Computed values

intermetallic Pt3AuZn4(1 1 0) surface (P4/mmm, no. 123), 6.0 Å thick layer by r2SCAN meta-GGA -> mean distance to the nearest neighbour 2.632 Å, distance between the film's outermost nuclei 4.341 Å, shortest distance between two atoms 2.565 Å
Pd2Ni (I4/mmm), (100) surface, 6.8 Å film by r2SCAN meta-GGA -> mean distance to the nearest neighbour 2.511 Å, distance between the film's outermost nuclei 5.369 Å, shortest distance between two atoms 2.487 Å
intermetallic Sc2PdAg(1 1 0) surface (Fm-3m, no. 225), 4.7 Å thick layer by r2SCAN meta-GGA -> mean distance to the nearest neighbour 2.675 Å, distance between the film's outermost nuclei 2.368 Å, shortest distance between two atoms 2.626 Å
K3BAs2(1 1 0) surface (C2/c, no. 15), 6.3 Å thick layer by HSE06 hybrid DFT -> mean distance to the nearest neighbour 2.513 Å, distance between the film's outermost nuclei 4.500 Å, shortest distance between two atoms 1.861 Å
intermetallic Co2PdNi(1 0 0) surface (I-4m2, no. 119), 5.4 Å thick layer by r2SCAN meta-GGA -> mean distance to the nearest neighbour 2.488 Å, distance between the film's outermost nuclei 3.871 Å, shortest distance between two atoms 2.458 Å
MgCd4S3Te2(1 0 0) surface (I-4m2, no. 119), 6.5 Å thick layer by HSE06 hybrid DFT -> mean distance to the nearest neighbour 2.577 Å, distance between the film's outermost nuclei 5.070 Å, shortest distance between two atoms 2.488 Å
V5Ir4Pt (P4/mmm), (110) surface, 7.7 Å film by r2SCAN meta-GGA -> mean distance to the nearest neighbour 2.568 Å, distance between the film's outermost nuclei 5.686 Å, shortest distance between two atoms 2.478 Å
In3Te2 (R-3m), (11-20) surface, 6.5 Å film by DFT (PBEsol) -> mean distance to the nearest neighbour 2.988 Å, distance between the film's outermost nuclei 4.351 Å, shortest distance between two atoms 2.882 Å
intermetallic SrY4In5(1 1 0) surface (P4/mmm, no. 123), 8.0 Å thick layer by r2SCAN meta-GGA -> mean distance to the nearest neighbour 3.245 Å, distance between the film's outermost nuclei 6.112 Å, shortest distance between two atoms 3.173 Å
VCoSi (R-3m), (11-20) surface, 3.7 Å film by r2SCAN meta-GGA (remark: doubtful: the cells may be in different spin or electronic states, so their differences needn't come from the stated change) -> mean distance to the nearest neighbour 2.175 Å, distance between the film's outermost nuclei 2.242 Å, shortest distance between two atoms 2.152 Å
cesium lithium mercury fluoride CsLiHgF6 (P312, no. 149), (11-20) surface, 10.9 Å thick layer by DFT (PBEsol) -> mean distance to the nearest neighbour 2.005 Å, distance between the film's outermost nuclei 11.26 Å, shortest distance between two atoms 1.774 Å
NiZrGeAs(1 0 0) surface (P4/nmm, no. 129), 7.4 Å thick layer by r2SCAN meta-GGA -> mean distance to the nearest neighbour 2.472 Å, distance between the film's outermost nuclei 6.156 Å, shortest distance between two atoms 2.257 Å
LaTa2Fe3 (P4/mmm), (110) surface, 10.7 Å film by r2SCAN meta-GGA -> mean distance to the nearest neighbour 2.634 Å, distance between the film's outermost nuclei 10.30 Å, shortest distance between two atoms 2.479 Å
gold gallium tin antimonide Au4GaSnSb2 (I4/mmm, no. 139), (1 0 0) surface, 11.2 Å thick layer by r2SCAN meta-GGA -> mean distance to the nearest neighbour 2.712 Å, distance between the film's outermost nuclei 9.009 Å, shortest distance between two atoms 2.625 Å
intermetallic Sr4Mg3Ag(1 1 0) surface (P4/mmm, no. 123), 11.4 Å thick layer by r2SCAN meta-GGA -> mean distance to the nearest neighbour 3.387 Å, distance between the film's outermost nuclei 9.386 Å, shortest distance between two atoms 3.230 Å
intermetallic Cr2FeAl(1 1 0) surface (F-43m, no. 216), 4.0 Å thick layer by DFT (PBEsol) (remark: doubtful) -> mean distance to the nearest neighbour 2.275 Å, distance between the film's outermost nuclei 2.617 Å, shortest distance between two atoms 2.194 Å